Simulation summary

compound  system  functional  mean bond length around O [Å]
polar orthorhombic (Pca21) ZrO2 with Be on 3.12% of the cation sites and compensating vacancies on 1.56% of the O sites  (111) film, -2% biaxial strain, one Zr31BeO63 SQS  r²SCAN+rVV10  2.101
monoclinic (P21/c) Hf0.5Zr0.5O2  clamped to the polar phase's (011) plane at 0% biaxial strain, in its own lowest orientation, one quasi-random Hf16Zr16O64 cell  r²SCAN+rVV10  2.144